Calculated properties

Formula; Space group; System; Functional; Remark; Surface formation energy [J/m²]; measured
Ni8Ir3(111) surface; No. 12; -; r2SCAN meta-GGA; -; 2.50; -
Hf3PdC; Cmcm; (021) surface; r2SCAN meta-GGA; -; 2.24; -
LaPdCd(20-21) surface; No. 189; -; r2SCAN meta-GGA; -; 0.98; -
Sc6Ni2In(101) surface; No. 71; non-spin-polarized; r2SCAN meta-GGA; -; 1.45; -
alpha-lanthanum sesquisulfide(201) surface; -; -; r2SCAN meta-GGA; -; 0.59; -
InTe2; Cmcm; (021) surface; r2SCAN meta-GGA; -; 0.18; -
Li2ZnSiTe4; I-42m; (112) surface; r2SCAN meta-GGA; -; 0.35; -
MgHg2Te3; Cc; (13-3) surface; r2SCAN+rVV10; -; 0.33; -
As2S5 (arsenic(V) sulfide); No. 14; (10-2) slab; r2SCAN+rVV10; -; 0.14; -
BiInSe3(101) surface; No. 11; -; r2SCAN+rVV10; -; 0.30; -
Sr2Zn3(PO4)2(TeO3)2(11-1) surface; No. 14; -; r2SCAN meta-GGA; -; 0.86; -
CsCl-type cadmium(II) oxide(210) surface; -; -; r2SCAN meta-GGA; perhaps lowered by a distortion; 0.73; CdO (Fm-3m): mean surface energy 0.5 J/m² (rough surface enthalpy from heat of dissolution of powder, heat of solution calorimetry)
Ra3Sr3Sb2N2; P63/mmc; (10-10) surface; r2SCAN+rVV10; -; 0.68; -
HfMoZn4(331) surface; No. 216; -; r2SCAN meta-GGA; -; 2.04; -
ScMn4Al8(111) surface; No. 139; -; r2SCAN meta-GGA; -; 1.62; -
CaGdPt4; F-43m; (311) surface; r2SCAN meta-GGA; -; 1.52; -
scheelite-type calcium selenate(121) surface; -; -; r2SCAN+rVV10; -; 0.81; -
Na3GaS3(012) surface; No. 14; -; r2SCAN meta-GGA; -; 0.34; -
K2CdO2(010) surface; No. 60; -; r2SCAN meta-GGA; -; 0.54; -
Y2Zn15Ga2; R-3m; (01-11) surface; r2SCAN meta-GGA; -; 1.13; -
cubic Laves phase ZrZn2(210) surface; -; -; r2SCAN meta-GGA; -; 1.82; -
half-Heusler TiNiSb(331) surface; -; -; r2SCAN+rVV10; -; 1.46; -
LiSrAs(101) surface; No. 62; -; r2SCAN meta-GGA; -; 0.75; -
russellite BWO(131) surface; -; -; r2SCAN meta-GGA; may be polar; 1.08; -
Rh2O3(II)-type aluminum oxide(100) surface; -; -; r2SCAN meta-GGA; -; 1.59; Al2O3 (phase not stated): mean surface energy 0.905 J/m² (face)
Bi3Te2Se2(0001) surface; No. 166; -; r2SCAN+rVV10; -; 0.16; -
RuPt7(311) surface; No. 225; -; r2SCAN meta-GGA; -; 2.07; -
Li8SrAl4(211) surface; No. 139; -; r2SCAN meta-GGA; -; 0.73; -
Ba4Si23; Pm-3n; (211) surface; r2SCAN meta-GGA; -; 0.50; -
Zr10In3Bi3(10-10) surface; No. 189; -; r2SCAN+rVV10; -; 1.59; -
In3AlAs4; P-43m; (100) surface; r2SCAN meta-GGA; -; 0.80; -
ordered Cd0.75Zn0.25O(100) surface; No. 31; -; r2SCAN meta-GGA; -; 0.98; -